First-principles data

harmonic transition-state theory on rev-vdW-DF2 run on reaction Al(CH₃)₂Cl₂* + TiCl₃* → Ti(CH₃)Cl₃* + Al(CH₃)Cl₂* on the Al-terminated Al₃Ti(110) surface (remark: this method missed its lab check on barriers; the barrier may be too low, as DFT didn't follow the whole path; only an estimate, as no saddle converged) finished: log10 of the forward rate constant in s⁻¹ at 200 °C, per site at unit coverages = 4.3, log10 of the forward rate constant in s⁻¹ at 300 °C, per site at unit coverages = 5.5, log10 of the forward rate constant in s⁻¹ at 400 °C, per site at unit coverages = 6.4, log₁₀(k_−1/s⁻¹), reverse step, per site with θ = 1 for each reacting adsorbate, T = 300 °C = 0.9
r²SCAN+rVV10//rev-vdW-DF2 run on elementary step AlCl₃* → AlCl₂* + Cl* on CoAl(110) (Al/Co termination, CH₂CHCH₂ precoverage 3.3 nm⁻²), 0.91 nm² cell (remark: the same calculation in rev-vdW-DF2 missed its lab check on clean surfaces' barriers; the barrier may be too high, as the path starts above the reactants' lowest state; the saddle has no imaginary mode on a rigid slab; the layer rearranges into a higher form than its reference, and a lower one may exist; the slab's lower magnetic state isn't used; the clean surface's value is doubtful) finished: change in apparent activation energy relative to the clean surface, both measured from the gas phase = -0.16 eV
PBE0-D3(BJ)//ωB97X-D3(BJ) run on gas-phase reaction of the iridium amidinate complex Ir(Me-amd)(CO)₂ with OH to form Ir(CH₃NC(CH₂)NCH₃)(CO)₂ and H₂O, Me-amd: N,N'-dimethylacetamidinate (remark: the same calculation in ωB97M-V missed its lab check on transition metals' reaction enthalpies) finished: molar reaction enthalpy ΔrH at T = 298 K = -92.9 kJ mol⁻¹
r²SCAN+rVV10 run on Pt(MeCp)Me3 adsorbed on fluorinated anatase TiO2(101), with 5.2 terminal F and 5.2 bridging F per nm², coverage 0.86 per nm², intact (remark: the gap nearly closes, so it's sensitive to the cell and method) finished: distortion energy of the surface on adsorption = 0.17 eV, molecular deformation energy on adsorption = 0.09 eV, interaction energy of the deformed adsorbate and surface = -1.04 eV, ΔEc,nl on adsorption (nonlocal dispersion term) = -0.41 eV
HSE06 ΔSCF on r²SCAN+rVV10 geometries run on bare zinc-blende ZnS(110), C atom (bonded to 3 H and O) of intact adsorbed MeOH, coverage 0.82 per nm² (remark: its lab check passed, but had no case like this) finished: binding energy Eb of the carbon 1s level with respect to the vacuum level of the surface without adsorbates (calibrated to one measured line) = 292.12 eV
HISS run on V_P near the Al₂O₃/InP(001) interface with In termination, 2.0 Å into the InP from interface 1, the upper cation-terminated (001) face of InP against Al2O3, at a site bonded to 4 In (remark: one site in one model; includes a wider rearrangement of the stack; a charge may be bound only by the small cell; the same calculation in HSE06 missed its lab check) finished: (+1/0) charge transition level above the VBM of InP = 1.42 eV
RPBE//rev-vdW-DF2 run on reaction SiH* → H* + Si* on Si/Ti-terminated Ti5Si3(0001) (remark: not checked against measurements; the program warned about an electronic state) finished: ΔrE for separately adsorbed species = -0.83 eV
DFT-PBEsol run on α-cristobalite SiO₂(101) with a single-silanol density of 4.9 nm⁻², band of the O-H stretch of hydrogen-bonded OH bonded to Si (mixed with the O-H stretch of weakly hydrogen-bonded OH bonded to Hf and Si; one mode per cell) at the reacting site after the step O-HfCl3* + Me2NNH2 → O-HfCl2(NHNMe2)* + HCl (earlier: HfCl4 binds at O-H and loses Cl as HCl), 1.6 nm² cell (remark: not checked against measurements; the product may have lower forms) finished: per-cell infrared absorption intensity for light polarized normal to the surface = 240 km/mol
r²SCAN+rVV10 run on bare TiO₂-terminated tetragonal SrTiO₃(001) after adsorption of 9.9 HCl per nm², 1.21 nm² cell (remark: a rebuilt layer, which a real surface needn't reach; from a provisional projection) finished: mean ICOHP of the intact back bonds to Sr, Ti before the modification (surface O bonded to 1 H of the added atoms) = -2.84 eV, mean ICOHP of the intact back bonds to Sr, Ti after the modification (surface O bonded to 1 H of the added atoms) = -1.75 eV
r²SCAN+rVV10 run on a 5-atom Ag cluster on β-Si3N4(10-10) with 4.5 NH2 and 4.5 NH per nm², unreacted with the surface (remark: this method missed its lab check) finished: E_upright/heaped − E_flat = -0.07 eV
r²SCAN ΔSCF run on alpha-SnO (space group P4/nmm), F on O's site next to interstitial H, charge 0, atom: F with 2 Sn at 2.15 Å and 2 O at 2.78 Å, part of the defect (remark: such values missed their lab check, which had only other elements) finished: F 1s core-level shift with respect to F_O in the +1 charge state = -0.90 eV, initial-state F 1s binding-energy shift with respect to the F_O defect with charge +1 = -1.11 eV, core-hole screening contribution to the F 1s binding-energy shift with respect to substitutional F_O with charge +1 = 0.21 eV
r²SCAN+rVV10 run on a single Ti adatom on Al(100) (remark: this method missed its lab check on barriers; functionals disagree on its spin) finished: activation energy for adatom hopping along the easiest direction = 0.805 eV, Ea (exchange mechanism, adatom with surface atom) = 0.424 eV